Computed values

At the r2SCAN+U level, potassium cobalt fluoride (KCoF3) (Pm-3m) shows a largest altermagnetic splitting of 0.06 eV, a mean altermagnetic splitting of 0.010 eV and a lead of the best altermagnetic order over the best other of 14.1 meV per magnetic atom. According to PBE, VReB2 (P21/c) has a volume of 9.6 Å³/atom. At the scattering in proportion to the density of states in r2SCAN with spin-orbit coupling level, RuP3 (P-1) (temperature: 900, doping: 20) shows a Seebeck coefficient with 10²⁰ electrons per cm³ at 900 K, with scattering in proportion to the density of states of -229 μV/K and a Seebeck coefficient with 10²⁰ holes per cm³ at 900 K, with scattering in proportion to the density of states of 302 μV/K. At the r2SCAN+rVV10 level, Cs2PtHg (P-3m1) shows a volume of 39.3 Å³/atom. Experimentally, VH2 (Fm-3m) has a density of 4.51 g/cm³ and a cohesive energy of 3.42 eV per atom. At the r2SCAN level, vanadium dihydride (VH2) (P6_3/mmc) shows a density of 4.64 g/cm³, an energy above competing phases of 100 meV/atom, a cohesive energy of 3.30 eV/atom and a states at Fermi level of 0.41 per eV per atom. At the r2SCANh level, Lu2MgTiO6 (Pmc2_1) shows an energy of formation of -3.56 eV/atom. At the r2SCAN+U level, KBaMo2O6 (I-4m2) shows a volume of 13.0 Å³/atom. According to r2SCAN, LaCo3B2 (P6/mmm) has a shear modulus of 114 GPa and a Young's modulus of 286 GPa. According to r2SCAN+U, V2O3F (Cmcm) has a volume of 10.8 Å³/atom. According to HSE06, ScUO4 (I4_1/amd) has a calculated band gap of 2.60 eV. According to r2SCAN+U, KPbFe2O3F3 (Pc) has a lead of parallel spins over the best other order of -275 meV per magnetic atom. According to r2SCAN+rVV10, calcium thioaluminate (CaAl2S4) (I-4) has a volume of 22.5 Å³/atom. At the r2SCAN level, AlReO4 (P2/c) shows a shear modulus of 153.1 GPa and a Young's modulus of 384 GPa. According to PBE, K3NaSe (Pm-3m) has a net moment of 0.00 μB/atom. At the r2SCAN level, CaGe(PO4)2 (C2/c) shows an energy of formation of -2.52 eV/atom. According to r2SCAN, Ba3CoO5 (I4/mcm) has a largest atomic moment of 2.91 μB, a magnetisation of 0.00 T and a lead of parallel spins over the best other order of -2 meV per magnetic atom.